## Sc5Ge3 (P63/mcm), (10-12) surface
PBEsol results
work function: 3.76 eV

## orthorhombic Ge2Th (041) surface (Cmmm)
r²SCAN+rVV10 results
work function: 3.69 eV

## Sc6Ni5Ru (Cmmm), (111) surface, no spin
r2SCAN results
work function: 3.26 eV

## orthorhombic AsTiZr (001) surface (Pnma)
r²SCAN+rVV10 results
work function: 3.89 eV